Simulation summary

Formula	Space group	Case	Functional	Remark	Result
HfTa2Cr8Al	P3m1	Nb substituting for Ta (next to 12 Cr, 3 Hf and 1 Ta), 1 in 6	DFT-HSE06	-	substitution energy E_sub 0.27 eV
Pt3Ge2	Cmcm	Zr substituting for Pt (10-fold site), 1 in 18	DFT-PBEsol	-	substitution energy E_sub -0.70 eV
Ta4TiVO12	Cm, #8	-	DFT-HSE06	-	net magnetic moment μ 0.28 Bohr magnetons per atom
KAuS3	C2/c	-	DFT-PBEsol	-	conduction-band effective mass 0.87 m₀
Ta4NbC4(001)	I4/m, #87	6.7 Å thin film	DFT-r2SCAN	-	E_surf 1.90 J/m^2
ordered Mg1.75Cd0.25Si	P-43m, #215	-	MS-PBEl	-	formation energy from the elements -0.10 eV/atom
Ca8Mg2In(010)	Imm2, #44	8.8 Å thin film	DFT-HSE06	doubtful: it includes the strain energy of another functional's geometry	E_surf 0.50 J/m^2
chalcopyrite CdGeP2	I-42d, #122	Sn on the Ge site (Sn_{Ge}), 1 in every 8 substituted	DFT-HSE06	doubtful: it includes the strain energy of another functional's geometry	substitution energy E_sub 0.10 eV
SrHfP2	R3m, #160	Ge on the P site (Ge_{P}) (6-fold site), 1 in every 14 substituted	DFT-r2SCAN	-	substitution energy E_sub 2.22 eV
V5Cu	P2/m, #10	-	vdW-DF2	-	mean atomic volume 13.9 Å3/atom
Rb3TaSe2Po2(110)	Fmm2, #42	21.2 Å thin film	TPSS	-	CBM depth below vacuum 3.16 eV
PdF3(10-10)	P321, #150	10.9 Å thin film	DFT-HSE06	doubtful: it includes the strain energy of another functional's geometry	E_surf 0.13 J/m^2